Computed values

1. BaSr2Cu, (11-20) film, about 9 Å thick (on the ordered crystal's own axes), with Eu for the outermost Ba: hybrid DFT (HSE06) computed energy band gap 0.00 eV